DFT results

Au6 Ba12 Pt1 (R-3) by r2SCAN meta-GGA => energy of formation -0.6 eV/atom
Cu1 F1 Se1 Sr1 (P4/nmm) by r2SCAN meta-GGA => energy of formation -2.3 eV/atom
O4 Te1 Zn1 (P2/c) by r2SCAN meta-GGA => energy of formation -1.3 eV/atom
bismuth niobate (Pbcn) by r2SCAN meta-GGA => energy of formation -2.3 eV/atom
N2 Tc1 U2 (I4/mmm) by r2SCAN meta-GGA => energy of formation -1.2 eV/atom
La1 Tl1 Zn1 (P63/mmc) by r2SCAN meta-GGA => energy of formation -0.5 eV/atom
GdOs2Al2B (P4/mmm) by r2SCAN meta-GGA => energy of formation -0.6 eV/atom
Ga1 Si1 Ta4 (P4/nbm) by r2SCAN meta-GGA => energy of formation -0.5 eV/atom
Pb1 S32 Sn15 (R-3m) by r²SCANh => energy of formation -0.5 eV/atom
CuIn32As7P24 (Cmm2) by r²SCAN+rVV10 => energy of formation -0.3 eV/atom
Be1 Ge1 N2 (Pna21) by r²SCAN+rVV10 => energy of formation -0.8 eV/atom
1T-NiTe2 (P-3m1) by r²SCAN+rVV10 => energy of formation -0.2 eV/atom; vs measured: formation enthalpy -21 kcal/mol (298 K)